Calculated properties

Compound; Symmetry; Functional; (ρλ)_max (worst transport axis) [×10⁻¹⁶ Ω m²]
ordered LaMg0.5Zn1.5Ag2; P-4m2; r²SCAN; 13.9
KPd2Bi2; C2/m; r²SCAN+rVV10; 28.1